Q: What does r2SCAN give for a (112)-oriented TiRhGe surface (Pnma)?
A: The surface energy is 1.76 J/m².

Task: estimate the r2SCAN result for the (301) surface of LiAu2Si (Pnma).
Answer: surface energy 0.71 J/m²

Q: What does r2SCAN give for a (101)-oriented NiAl2 surface (I4/mmm) (non-spin-polarized)?
A: The surface energy is 1.68 J/m².

Task: estimate the r²SCAN+rVV10 result for the (101) surface of orthorhombic CaZrO3 (Pnma).
Answer: surface energy 1.53 J/m²

Task: estimate the r2SCAN result for a (111)-oriented ScFe2SiC surface (Cmcm).
Answer: surface energy 2.16 J/m²

Task: estimate the r²SCAN+rVV10 result for a (11-23)-oriented NiAs-type cobalt monoantimonide surface.
Answer: surface energy 1.43 J/m²

Q: What does r2SCAN give for a (001)-oriented ZrSnTe surface (P4/nmm)?
A: The surface energy is 0.36 J/m².

Task: estimate the r²SCAN+rVV10 result for a (101)-oriented TiTa6W5 surface (Immm).
Answer: surface energy 3.48 J/m²

Q: What does PBEsol give for a (21-30)-oriented DyPt2In surface (P6_3/mmc)?
A: The surface energy is 1.45 J/m².

Q: What does r²SCAN+rVV10 give for a (010)-oriented NiOsSb4 surface (P2/m)?
A: The surface energy is 0.96 J/m².

Q: What does r2SCAN give for a (110)-oriented Ca2AgGa7 surface (P-4m2)?
A: The surface energy is 0.87 J/m².

Q: What does r2SCAN give for a (021)-oriented monoclinic Cu2SiS3 surface (remark: may be polar)?
A: The surface energy is 0.53 J/m².

Task: estimate the r2SCAN result for the (01-18) surface of Fe6Ga (R-3m).
Answer: surface energy 2.36 J/m²

Q: What does r2SCAN give for a (210)-oriented NaMg6GaO8 surface (P4/mmm)?
A: The surface energy is 1.36 J/m².

Q: What does r²SCAN+rVV10 give for a (011)-oriented InI2Br surface (P1)?
A: The surface energy is 0.18 J/m².

Task: estimate the r2SCAN result for a (21-30)-oriented niobium monoarsenide surface (P-6m2).
Answer: surface energy 2.11 J/m²